First-principles data

[HSE06 + SOC] InSbSe in Cm, holes: 300 K Seebeck coefficient when doped to 1e+18 carriers per cubic centimeter = 484 μV K⁻¹, 300 K Seebeck coefficient when doped to 1e+19 carriers per cubic centimeter = 291 μV K⁻¹, 300 K Seebeck coefficient when doped to 1e+20 carriers per cubic centimeter = 132 μV K⁻¹, 300 K Seebeck coefficient when doped to 1e+21 carriers per cubic centimeter = 35 μV K⁻¹
[r2SCAN + SOC] trigonal K2TiF6 in #164, holes (remark: The holes are so heavy that they may hop rather than move in bands, which the calculation assumes): 300 K Seebeck coefficient when doped to 1e+18 carriers per cubic centimeter = 865 μV K⁻¹, 300 K Seebeck coefficient when doped to 1e+19 carriers per cubic centimeter = 667 μV K⁻¹, 300 K Seebeck coefficient when doped to 1e+20 carriers per cubic centimeter = 468 μV K⁻¹, 300 K Seebeck coefficient when doped to 1e+21 carriers per cubic centimeter = 270 μV K⁻¹
[r2SCAN + SOC] monoclinic Ca3V2O8 in #12, holes: 300 K Seebeck coefficient when doped to 1e+18 carriers per cubic centimeter = 689 μV K⁻¹, 300 K Seebeck coefficient when doped to 1e+19 carriers per cubic centimeter = 491 μV K⁻¹, 300 K Seebeck coefficient when doped to 1e+20 carriers per cubic centimeter = 295 μV K⁻¹, 300 K Seebeck coefficient when doped to 1e+21 carriers per cubic centimeter = 122 μV K⁻¹
[HSE06 + SOC] orthorhombic Cs2Te2 in #55, holes: 300 K Seebeck coefficient when doped to 1e+18 carriers per cubic centimeter = 504 μV K⁻¹, 300 K Seebeck coefficient when doped to 1e+19 carriers per cubic centimeter = 310 μV K⁻¹, 300 K Seebeck coefficient when doped to 1e+20 carriers per cubic centimeter = 141 μV K⁻¹, 300 K Seebeck coefficient when doped to 1e+21 carriers per cubic centimeter = 76 μV K⁻¹
[r2SCAN + SOC] Sr4SnSe5 in I4, holes: 300 K Seebeck coefficient when doped to 1e+18 carriers per cubic centimeter = 618 μV K⁻¹, 300 K Seebeck coefficient when doped to 1e+19 carriers per cubic centimeter = 420 μV K⁻¹, 300 K Seebeck coefficient when doped to 1e+20 carriers per cubic centimeter = 220 μV K⁻¹, 300 K Seebeck coefficient when doped to 1e+21 carriers per cubic centimeter = 24 μV K⁻¹
[r2SCAN + SOC] Na3SmBr6 in R-3, holes: 300 K Seebeck coefficient when doped to 1e+18 carriers per cubic centimeter = 665 μV K⁻¹, 300 K Seebeck coefficient when doped to 1e+19 carriers per cubic centimeter = 467 μV K⁻¹, 300 K Seebeck coefficient when doped to 1e+20 carriers per cubic centimeter = 273 μV K⁻¹, 300 K Seebeck coefficient when doped to 1e+21 carriers per cubic centimeter = 97 μV K⁻¹
[r2SCAN + SOC] MoSeS in P-3m1, electrons (remark: The undoped crystal's own electrons and holes change the coefficient by 10 μV/K or more up to 10¹⁹ per cm³ at 900 K, and the second set's often at heavier doping and lower temperature too. Those values hang on the gap, and on giving electrons and holes the same relaxation time. r2SCAN usually makes a gap too narrow. HSE06 gives these bands a gap of 1.29 eV): 300 K Seebeck coefficient when doped to 1e+18 carriers per cubic centimeter = -647 μV K⁻¹, 300 K Seebeck coefficient when doped to 1e+19 carriers per cubic centimeter = -450 μV K⁻¹, 300 K Seebeck coefficient when doped to 1e+20 carriers per cubic centimeter = -260 μV K⁻¹, 300 K Seebeck coefficient when doped to 1e+21 carriers per cubic centimeter = -101 μV K⁻¹
[r2SCAN + SOC] ringwoodite (Mg2SiO4), electron carriers: 300 K Seebeck coefficient when doped to 1e+18 carriers per cubic centimeter = -377 μV K⁻¹, 300 K Seebeck coefficient when doped to 1e+19 carriers per cubic centimeter = -189 μV K⁻¹, 300 K Seebeck coefficient when doped to 1e+20 carriers per cubic centimeter = -56 μV K⁻¹
[r2SCAN + SOC] Sr3Al2WO9 in P-3m1, holes: 300 K Seebeck coefficient when doped to 1e+18 carriers per cubic centimeter = 594 μV K⁻¹, 300 K Seebeck coefficient when doped to 1e+19 carriers per cubic centimeter = 398 μV K⁻¹, 300 K Seebeck coefficient when doped to 1e+20 carriers per cubic centimeter = 221 μV K⁻¹, 300 K Seebeck coefficient when doped to 1e+21 carriers per cubic centimeter = 123 μV K⁻¹
[r2SCAN + SOC] orthorhombic ThCr2B6 in #71, electron carriers (remark: The undoped crystal's own electrons and holes change the coefficient by 10 μV/K or more up to 10²¹ per cm³ at 300 K, up to 10²¹ at 600 K and up to 10²¹ at 900 K, and the second set's often at heavier doping and lower temperature too. Those values, of which some even have their sign reversed, hang on the overlap, and on giving electrons and holes the same relaxation time. r2SCAN can close a real gap): 300 K Seebeck coefficient when doped to 1e+18 carriers per cubic centimeter = 13 μV K⁻¹, 300 K Seebeck coefficient when doped to 1e+19 carriers per cubic centimeter = 13 μV K⁻¹, 300 K Seebeck coefficient when doped to 1e+20 carriers per cubic centimeter = 13 μV K⁻¹, 300 K Seebeck coefficient when doped to 1e+21 carriers per cubic centimeter = 10 μV K⁻¹
[HSE06 + SOC] rutile (TiO2), holes: 300 K Seebeck coefficient when doped to 1e+18 carriers per cubic centimeter = 597 μV K⁻¹, 300 K Seebeck coefficient when doped to 1e+19 carriers per cubic centimeter = 399 μV K⁻¹, 300 K Seebeck coefficient when doped to 1e+20 carriers per cubic centimeter = 206 μV K⁻¹, 300 K Seebeck coefficient when doped to 1e+21 carriers per cubic centimeter = 56 μV K⁻¹
[HSE06 + SOC] tetragonal NaAlSe2 in #140, holes: 300 K Seebeck coefficient when doped to 1e+18 carriers per cubic centimeter = 595 μV K⁻¹, 300 K Seebeck coefficient when doped to 1e+19 carriers per cubic centimeter = 399 μV K⁻¹, 300 K Seebeck coefficient when doped to 1e+20 carriers per cubic centimeter = 218 μV K⁻¹, 300 K Seebeck coefficient when doped to 1e+21 carriers per cubic centimeter = 73 μV K⁻¹